| Compound | Symmetry | Method | Remark | Theoretical density [g/cm3] | measured |
|---|---|---|---|---|---|
| tetragonal RhZnGe | P4/nmm | r²SCAN | - | 9.02 | - |
| orthorhombic PbS₂ | Pnnm | r²SCAN+rVV10 | elastically unstable | 5.46 | - |
| orthorhombic Sc₄Mo₃ | Cmme | r²SCAN | - | 5.49 | - |
| tetragonal BaCuTe₂S₄ | I4̄2m | r²SCAN | - | 4.94 | - |
| La5Ni2Bi | I4/mcm | r²SCAN | elastically unstable | 7.31 | - |
| orthorhombic SrCuCo₂F₈ | Cmmm | r²SCAN+U | - | 4.34 | - |
| CaPdPt2B | P4/mmm | r²SCAN | elastically unstable | 11.6 | - |
| Ga5Al4 | I4/mmm | r²SCAN | elastically unstable | 5.04 | - |
| tetragonal Ba₂Pt₄AuGe₃ | P4̄m2 | r²SCAN | - | 11.4 | - |
| orthorhombic SrCu₂SiSe₄ | I222 | r²SCAN | - | 4.92 | - |
| orthorhombic Ba₃Pd₂Au₂Ge₄ | Immm | r²SCAN | - | 7.96 | - |
| rhombohedral Zn₆InGa₈ | R3̄ | r²SCAN | - | 6.68 | - |
| GdCu4Ag | F-43m | r²SCAN | - | 9.58 | - |
| orthorhombic PdGeS₃ | Cmc2₁ | r²SCAN+rVV10 | - | 4.26 | PdGeS3 (monoclinic): density 4.298 g/cm³ (X-ray density) |
| tetragonal Ba₂Ag₄In₃Sn | P4̄m2 | r²SCAN | - | 7.19 | - |
| Hg(NO3)(OH) | P21/c | r²SCAN+rVV10 | elastically unstable | 5.73 | - |
| orthorhombic KBa₂UO₅ | Immm | r²SCAN+U | - | 5.91 | - |
| CaMg2Cu4 | I4/mmm | r²SCAN | - | 4.84 | - |
| monoclinic Ag₂PF₆ | C2/c | r²SCAN | - | 4.93 | - |
| tetragonal Rb₂SnIBr₅ | I4mm | r²SCAN+rVV10 | - | 4.33 | - |
| tetragonal Y₂Pt₃ZnSn₄ | P4̄m2 | r²SCAN | - | 10 | - |
| cubic AgRh₅Se₈ | F4̄3m | r²SCAN | - | 7.28 | - |
| tetragonal SrZn₂SnSi | I4mm | r²SCAN | - | 5.57 | - |
| Tl2Ag2USe4 | C2/m | r²SCAN+rVV10 | - | 8.39 | - |
| orthorhombic SrRhO₂ | Cmcm | r²SCAN | elastically unstable | 6.11 | - |
| NiRh4Al3 | P4/mmm | r²SCAN | - | 8.78 | - |
| tetragonal SrSnO₃ | - | r²SCAN | - | 6.38 | SrSnO3 (orthorhombic, Pnma): density 6.56 g/cm³ (powder, X-ray density) |
| orthorhombic C₆H₅AgN₂S | P2₁2₁2₁ | r²SCAN+rVV10 | - | 2.22 | - |
| SrTeS2 | C2/c | r²SCAN+rVV10 | elastically unstable | 4.13 | - |
| orthorhombic NaY(BH₄)₄ | C222₁ | r²SCAN | - | 1.20 | - |
| hexagonal Ce₅Si₃ | P6₃/mcm | r²SCAN | - | 5.95 | Ce5Si3 (I4/mcm): density 6.079 g/cm³ (X-ray) |
| monoclinic CaLa₂Ru | C2/m | r²SCAN | - | 5.39 | - |